| Compound | Space group | Functional | Formation energy per atom [eV/atom] |
|---|---|---|---|
| Cs2MnS4 | Iba2 | r2SCAN | -0.97 |
| Ca<sub>2</sub>AlTaO<sub>6</sub> | #148 | HSE06 | -3.17 |
| LaFeAsN | #129 | r2SCAN | -0.73 |
| Tl<sub>4</sub>Fe<sub>3</sub>Cl<sub>12</sub> | #139 | r2SCAN+U+rVV10 | -1.14 |